First-principles data

At the GGA-PBEsol level, ordered KBr0.75Cl0.25 [Imm2] shows a K_0 of 12 GPa.

At the PET-MAD-S 1.6 (machine-learned potential) level, SrInAlSe4 [P4/nbm] shows a K_0 of 32 GPa.

According to GGA-PBEsol, cesium cadmium oxide (Cs2CdO2) [I4/mmm] has a K_0 of 24 GPa.

According to GGA-PBEsol, the Co-Ag-Sn compound CoAgSn4 [P4/mmm] has a K_0 of 76 GPa.

According to PET-OMat-S (machine-learned potential), the Ti-Nb-Cu-Al compound TiNb3Cu2Al6 [R3m] has a K_0 of 137 GPa.

According to HSE06 hybrid DFT, La2Cu2Al5Ga [Amm2] has a K_0 of 84 GPa.

At the GGA-PBEsol level, the Co-Ag-Ni-Ga compound CoAgNi4Ga2 [I4/mmm] shows a K_0 of 187 GPa.

According to GGA-PBEsol, ordered Cs0.75Rb0.25O [C2] has a K_0 of 29 GPa.